According to ωB97M-V//ωB97X-D3(BJ), gaseous CoOBr⁻ (anion of: bromooxocobalt) has a spin multiplicity of the ground state of 4.

According to HSE, an O atom (bonded to 2 Si at 1.66 to 1.87 Å with an angle of 118°; 2.8 Å from the defect's centre; 1.3 Å into the amorphous SiO2 from the Si/SiO2 interface at the channel's upper face) at a Si dangling bond (backed by three Si) (charge -1; 0.5 Å into the Si from the Si/SiO2 interface at the channel's upper face) in a stack of HfO$_{2}$ on Si(001) with a nitrided SiO$_{2}$ interfacial layer (remark: one small model of the interface) has a q$_{IAO}$(O) in the ground state of -0.90 e.

According to r²SCAN, the 19 O atoms (those within 4 Å of the defect) at an O vacancy holding one H (charge -1; as H on metal; the missing O was bonded to 3 Ga; nearest metals Ga at 1.1 Å, Ga at 1.6 Å, Ga at 2.5 Å, Ga at 3.1 Å and Ga at 3.4 Å) in amorphous Ga2O3 (remark: not checked against measurements; a learned potential made the glass; metals trap two of the electrons, and in HSE06 such forms are almost never as stable as charge +1; without the cell's charged background, about 0.2 eV higher per unit of positive charge) has a site-averaged initial-state O 1s CLBE shift relative to the same sites without the defect of -0.05 eV.

According to r²SCAN, an In atom (bonded to 6 O; to 5 O without the defect; 3.75 Å from the defect) at an O vacancy (charge +2; the missing O was bonded to 1 In, 1 Ga and 1 Zn; nearest metals Ga at 2.2 Å, In at 2.3 Å, Zn at 2.3 Å, Zn at 2.7 Å and Zn at 3.2 Å) in a-InGaZnO$_{4}$ (cooling rate 3 K/ps) (remark: not checked against measurements; a learned potential made the glass; without the cell's charged background, about 0.2 eV higher per unit of positive charge; with the core hole its sign may differ) has an initial-state chemical shift of the In 1s binding energy from its mean in the defect-free film of 0.08 eV and an initial-state In 1s core-level shift (CLS) from the same atom's binding energy in the pristine structure of 0.10 eV.

At the HSE level, an In atom (bonded to 2 O at 2.07 to 2.10 Å and 2 As at 2.65 to 2.67 Å; 0.5 Å into the In0.5Ga0.5As from the interface) in a stack of Al$_{2}$O$_{3}$ on the cation-terminated In$_{0.5}$Ga$_{0.5}$As(001) surface (remark: one small model of the interface; the alloy is an ordered stand-in) shows a q$_{IAO}$(In) in the ground state of 0.81 e.

According to one-shot HSE06 on r2SCAN+rVV10 orbitals and geometries, an unsupported 2-cation-layer Hf$_{0.5}$Zr$_{0.5}$O$_{2}$ (111) slab cleaved from the monoclinic P21/c phase (Hf and Zr ordered on alternate planes, bare slab with its in-plane cell relaxed, areas taken before relaxation) (remark: not checked against measurements; the film left that phase as it relaxed, and what it became depends on the search; the k-mesh can miss a band edge) has an IP (average of both sides) of 8.52 eV, an EA (average of both surfaces) of 2.62 eV and a calculated VBM–CBM gap (counting any surface states) of 5.90 eV.

At the r2SCAN+rVV10 level, acetylacetone (enol) adsorbed on β-Si3N4(0001) with 6.0 NH2 and 6.0 NH per nm² (not dissociated, surface concentration 0.67E14 cm-2) (remark: at best metastable, as a reacted form is lower in r2SCAN+rVV10) shows an adsorbate net charge from Bader analysis of -0.01 e and a vacuum-level change caused by the adsorbate of -0.20 eV.

At the r2SCAN ΔSCF on r2SCAN+rVV10 geometries level, a C atom (bonded to 3 H and C) of intact adsorbed acetic acid on (2×2)-O_fcc/Ir(111) at θ_O = 0.25 (areal coverage of 0.98 per square nanometer) (remark: at best metastable, as a reacted form is lower; the hole is probably overscreened in this small cell) shows a binding energy of the C 1s photoemission line (zero at the Fermi level, calibrated using one measured line) of 285.43 eV.